Simulation summary

According to LDA, the (112̄0) surface of Sn₂AsI (space group #166) (4.2 Å thick film) has an ionization energy of 4.63 eV.
According to PBE, a sheet of W2MoS3Se3 (remark: doubtful) has an ionization energy of 5.31 eV.
At the PBEsol level, the (0001) surface of hexagonal Rb₃Sb (space group #194) (16.7 Å thick film) shows an ionization energy of 2.12 eV. Measurements on Rb3Sb (P63/mmc) find an ionisation energy of 2.2 eV (film, effective photoemission threshold of photocathode).
According to r2SCAN, the (112̄0) surface of Al₂NP (space group #160) (3.4 Å thick film) has an ionization energy of 6.14 eV.